OCH(O)NCHO adsorbed on the Cu(111) surface / rev-vdW-DF2 / shortest interfacial O–Cu bond, adsorbate O to surface Cu: 1.99 Å / shortest interfacial N–Cu bond, adsorbate N to surface Cu: 1.92 Å / longest intra-adsorbate O-C bond length: 1.42 Å / longest intra-adsorbate C-H bond length: 1.11 Å / longest intra-adsorbate C-N bond length: 1.45 Å